Formula & Symmetry & System & Method & Result \\
\hline
ordered Mg₀.₅Hg₀.₅Te & #115 & conduction electrons & r2SCAN+SOC & thermopower S with 1e+18 carriers/cm³ at 300 K -209 μV/K; thermopower S with 1e+19 carriers/cm³ at 300 K -71 μV/K; thermopower S with 1e+20 carriers/cm³ at 300 K -46 μV/K \\
HfZrTiPd4As4 & Pm & - & HSE06+SOC & thermoelectric power of the undoped crystal at 300 K with density-of-states scattering 7 μV/K; thermoelectric power of the undoped crystal at 600 K with density-of-states scattering 9 μV/K; thermoelectric power of the undoped crystal at 900 K with density-of-states scattering 12 μV/K \\